Computed values

[r2SCAN] ZrSiO4 (I41/amd), Rh on Zr's site (remark: this charge state isn't settled): nearest-neighbour Rh–O distance, charge state -2 = 2.21 Å, off-centre displacement of the Rh atom at charge -2 = 0.15 Å
[transition-state theory on PBEsol] isolated Al adatom at an Co-alloyed B-type step edge on Al(111) (Co in alternate edge sites) (remark: the same calculation in r2SCAN+rVV10 missed its lab check on barriers; the adatom is metastable, as it's lower once it enters or rearranges the surface; the clean slab's structure differs between functionals; the added element's arrangement is assumed; the prefactor is assumed, and may be tenfold off; only a scale, as the barrier is under 3 kT): step-edge exchange rate per path for adatom descent at 25 °C = 8.4e+11 s⁻¹, step-edge exchange rate per path for adatom descent at 100 °C = 1.2e+12 s⁻¹, step-edge exchange rate per path for adatom descent at 250 °C = 1.9e+12 s⁻¹, step-edge exchange rate per path for adatom descent at 400 °C = 2.4e+12 s⁻¹
[r2SCAN] copper (Fm-3m), ordered alloy with Ni substituting for 1 of 16 Cu atoms, neutral Cu15Ni cell of symmetry Im-3m, in tension along [110], other stresses relaxed: volume change at 10% tensile strain = 1.6 %
[r²SCAN+rVV10//rev-vdW-DF2] SiHF2 adsorbate on the Si termination of HfSi(210) (axis convention b < c < a) (remark: the same calculation in rev-vdW-DF2 missed its lab check): formation energy w.r.t. HF(g) + SiH4(g) + H2(g) = -3.47 eV